DFT results

[PET-OMAD-S (machine-learned potential)] YScCSe (P63mc): C44 = 82.14 GPa, isotropic Poisson ratio (VRH) = 0.218, polycrystalline longitudinal sound velocity = 6.254 km s⁻¹, shear sound speed (polycrystalline) = 3.754 km s⁻¹, Debye temperature derived from elastic moduli = 474.1 K
[HSE06] monoclinic Ga3Al2N3P2 (Cm, monoclinic): calculated energy gap = 1.07 eV
[HSE06] KNaPuCl6 (Cm), +2% biaxial strain in the (001) plane: calculated energy gap = 3.22 eV
[r2SCAN] rhombohedral GeI3 (R-3, rhombohedral), at 8 GPa: calculated energy gap = 1.51 eV
[PBEsol] monoclinic Sr2SnBr8 (C2/m, monoclinic): hole effective mass mh* harmonically averaged over directions = 0.739 m0, median optical excitation energy = 6.375 eV
[rMS-RPBEl] orthorhombic GeSi7C2 (Imm2, orthorhombic): ΔHf = 0.19 eV/atom
[TPSS] monoclinic HfZrSn2S8 (P2/m, monoclinic): calculated direct band gap = 0.890 eV
[MS-B86bl] tetragonal W2CoB2 (P4/mbm, tetragonal) (remark: doubtful: it includes the strain energy of another functional's geometry): ΔHf = -0.35 eV/atom
[TASK] B2NP (Pmma): hole effective mass mh* harmonically averaged over directions = 0.719 m0
[r2SCAN] Hf3NbCN2 (Imm2): ΔHf = -1.33 eV/atom
[rVV10] C3H6CrN2O6 (P21/m) (remark: without LO-TO splitting): highest optical phonon frequency at Γ = 3486 1/cm
[HSE06] NiGa2 (P4/mmm): electronic DOS in a window of about ±0.2 eV centered on the Fermi energy = 0.337 states/eV per atom, mean Fermi velocity ⟨vF⟩ = 9.736 10⁵ m/s
[PBEsol+DMFT] tetragonal Y2MnPt3Si4 (P-4m2, tetragonal): largest persistent d-electron local moment in the paramagnet = 1.233 μB, largest instantaneous d-electron local moment = 2.269 μB, quasiparticle mass enhancement = 1.671
[r2SCAN] tetragonal MgNi2Si3 (I4/mmm, tetragonal): electronic DOS in a window of about ±0.4 eV centered on the Fermi energy = 0.459 states/eV per atom
[MACE-MPA-0 (machine-learned potential)] MoAlF6 (Fm-3m): compression modulus = 103 GPa
[SevenNet-l3i5 (machine-learned potential)] tetragonal Sr2Pd3ZnGe4 (P-4m2, tetragonal): mean atomic volume = 20.5 Å³/atom
[HSE06+D3] monoclinic Ga2Te2ClBr (Cm, monoclinic), on the lattice of Al2Te2ClBr: electron band mass = 0.36 m0
[LDA] trigonal Rh3Zn2Sb (P-3m1, trigonal): electronic DOS in a window of about ±0.2 eV centered on the Fermi energy = 0.547 states/eV per atom
[HSE12] Hf2Ti2Cd2AlGa (Pmm2), on the lattice of Hf2Ti2In2AlGa: calculated energy gap = 0.00 eV
[SevenNet-l3i5 (machine-learned potential)] hexagonal Bi2Si3O9 (P63/m, hexagonal), +1.5% biaxial strain in the (10-10) plane: E_strain = 2.060 meV per atom, average in-plane stress (tensile positive) = 1.472 GPa
[MACE-MPA-0 (machine-learned potential)] Ag2LiSbTe4 (I-42m): compression modulus = 26 GPa
[r2SCAN] AlGa5N5As (P3m1), at 6 GPa (remark: doubtful: the k-mesh, or the interpolation on it, may be too coarse): electronic DOS in a window of about ±0.4 eV centered on the Fermi energy = 0.086 states/eV per atom
[B3LYP] rhombohedral Cs2InBiI6 (R3, rhombohedral), +2.25% shear strain between [1-100] and [0001] (remark: doubtful: the cells may differ in a second way, such as a distortion that only some of them made, so their differences needn't come from the stated change): calculated energy gap = 1.25 eV
[N12-SX] rhombohedral LaClAt2 (R3m, rhombohedral), +2% biaxial strain in the (0001) plane: electron band mass = 0.74 m0